According to DFT (r2SCAN), Eu3Ir2H12 (P-3m1) has an average Bader volume per Eu atom of 19.8 Å^3, an average Bader volume per Ir atom of 19.3 Å^3 and an average Bader volume per H atom of 7.7 Å^3.
According to DFT (r2SCAN), Ir2AuIn4 (R-3m) has an average Bader volume per Ir atom of 24.2 Å^3, an average Bader volume per Au atom of 25.8 Å^3 and an average Bader volume per In atom of 19.0 Å^3.
According to DFT (r2SCAN), B2 P1 Rh5 Sc2 (P4/mbm) has an average Bader volume per Sc atom of 9.6 Å^3, an average Bader volume per Rh atom of 15.9 Å^3, an average Bader volume per B atom of 7.8 Å^3 and an average Bader volume per P atom of 14.5 Å^3.
According to DFT (r2SCAN), Rh6Ga5Sn intermetallic (Cmmm) has an average Bader volume per Rh atom of 16.5 Å^3, an average Bader volume per Ga atom of 11.2 Å^3 and an average Bader volume per Sn atom of 14.5 Å^3.
According to DFT (r2SCAN), RuZn5 intermetallic (Immm) has an average Bader volume per Ru atom of 17.8 Å^3 and an average Bader volume per Zn atom of 12.7 Å^3.
At the DFT (r2SCAN) level, Sc2CuZn3 intermetallic (Pmm2) shows an average Bader volume per Sc atom of 11.6 Å^3, an average Bader volume per Cu atom of 18.7 Å^3 and an average Bader volume per Zn atom of 19.3 Å^3.
At the DFT (r2SCAN) level, 2H-copper indium oxide (P6_3/mmc) shows an average Bader volume per Cu atom of 17.3 Å^3, an average Bader volume per In atom of 11.8 Å^3 and an average Bader volume per O atom of 12.8 Å^3.
At the r2SCAN+rVV10 level, F6 Hg3 Si1 Te2 (C2/m) shows an average Bader volume per Hg atom of 25.7 Å^3, an average Bader volume per Si atom of 2.4 Å^3, an average Bader volume per Te atom of 30.9 Å^3 and an average Bader volume per F atom of 14.3 Å^3.
At the DFT (r2SCAN) level, YCu3S3 (yttrium copper sulfide) (R-3) shows an average Bader volume per Y atom of 14.0 Å^3, an average Bader volume per Cu atom of 12.8 Å^3 and an average Bader volume per S atom of 23.3 Å^3.
According to DFT (r2SCAN), K2Mo2O3(O2)4·4H2O (P-1) has an average Bader volume per K atom of 19.0 Å^3, an average Bader volume per Mo atom of 9.0 Å^3, an average Bader volume per O atom of 15.9 Å^3 and an average Bader volume per H atom of 2.0 Å^3.
At the r2SCAN+rVV10 level, K3In2Bi2 intermetallic (Immm) shows an average Bader volume per K atom of 25.1 Å^3, an average Bader volume per In atom of 38.2 Å^3 and an average Bader volume per Bi atom of 60.5 Å^3.
At the DFT (r2SCAN) level, FeRu2Ir3 intermetallic (P2_1/m) shows an average Bader volume per Fe atom of 9.5 Å^3, an average Bader volume per Ru atom of 13.2 Å^3 and an average Bader volume per Ir atom of 15.4 Å^3.
According to r2SCAN+rVV10, La3AlO (lanthanum aluminum oxide) (Cmcm) has an average Bader volume per La atom of 26.6 Å^3, an average Bader volume per Al atom of 34.8 Å^3 and an average Bader volume per O atom of 13.2 Å^3.
According to DFT (r2SCAN), Sc6RhAs2 (scandium rhodium arsenide) (P-62m) has an average Bader volume per Sc atom of 13.3 Å^3, an average Bader volume per Rh atom of 37.2 Å^3 and an average Bader volume per As atom of 32.4 Å^3.
According to DFT (r2SCAN), Y2Fe2Ga2C (yttrium iron gallium carbide) (C2/m) has an average Bader volume per Y atom of 15.3 Å^3, an average Bader volume per Fe atom of 14.4 Å^3, an average Bader volume per Ga atom of 22.1 Å^3 and an average Bader volume per C atom of 14.4 Å^3.
At the DFT (r2SCAN) level, TiFeAl intermetallic (Cmcm) shows an average Bader volume per Ti atom of 11.3 Å^3, an average Bader volume per Fe atom of 17.6 Å^3 and an average Bader volume per Al atom of 14.0 Å^3.